Simulation summary

Calculations on AgAu5 (Cmmm) ([010] axis strained by +1%, remaining dimensions unchanged) with EAM (force field) (remark: without LO-TO splitting) yield a highest-frequency Γ mode without LO–TO splitting of 140 cm^-1.